HSE predicts that Na_Sr in triclinic Bi2Mg2Sr (No. 2) (on 1 of 5 sublattice sites) (remark: doubtful: it includes the strain energy of another functional's geometry) has a substitution energy of 1.57 eV.
LDA predicts that a neutral H interstitial in Hf6TiN7 (R-3) (28-atom cell, from the pure elements) (remark: doubtful: it includes the strain energy of another functional's geometry) has a formation energy of 1.23 eV.
r²SCAN gives the orthorhombic AgCsSe4(010) surface (No. 19) (8.9-Å-thick slab) (remark: doubtful: the cell's symmetry or starting geometry may have kept it from a lower structure) an ionization potential of 4.36 eV.
r²SCAN gives the (110) surface of La2PtAs (Cmcm) (8.1 Å film) a surface energy of 1.09 J/m².
MS2 predicts that a 2D sheet of monoclinic PtSnSe4 (No. 12) (1 layer thick) has an electron affinity of 4.61 eV.
vdW-DF-cx gives Sn_Cd in chalcopyrite cadmium silicon phosphide (on 1 of 8 sublattice sites) a net spin moment of the cell of 0.007 μB and a largest spin moment on one atom of 0.001 μB.
LDA gives Ge_P (site 4 of 8) in monoclinic ordered Ga0.625Al0.375P (No. 8) (on 1 of 16 sublattice sites) (remark: doubtful: it includes the strain energy of another functional's geometry) a substitution energy of 1.77 eV.
GGA-PBEsol predicts that the orthorhombic InCa3N3(001) surface (No. 63) (7.5-Å-thick slab) has an electron affinity of 3.20 eV.